TaNiGe in Pnma, No. 62, Vac_Ge^× center, in the germanium-rich limit by DFT (r2SCAN) (remark: ends as Ni on Ge's site, 4.4 Å from a vacancy of Ni) => change of net moment 0.0 μB
ordered In0.875Ga0.125P in F-43m, No. 216, Vac_Ga^× center, in the gallium-rich limit by r2SCAN+rVV10 (remark: ends as P on Ga's site beside a vacancy of P) => change of net moment 0.9 μB
Mn2FeAl3 in P4/mmm, No. 123, Vac_Mn^× center, in the manganese-rich limit by DFT (r2SCAN) (remark: ends as Fe on Mn's site beside a vacancy of Fe) => change of net moment 3.9 μB
half-Heusler MgNiSb, Vac_Sb^× center, in the antimony-rich limit by DFT (r2SCAN) (remark: ends as Ni on Sb's site beside a vacancy of Ni) => change of net moment 0.0 μB